SrCu2GeS4 (P3221) / r²SCAN / density of states effective mass for electrons: 1.1 m_e / 300 K effective density of conduction-band states NC: 3e+19 cm⁻³ / gap to the next-higher conduction band: 0.32 eV / mh: 1.1 m_e / valence-band density-of-states effective mass: 1.4 m_e / valence-band effective DOS at 300 K: 4.2e+19 cm⁻³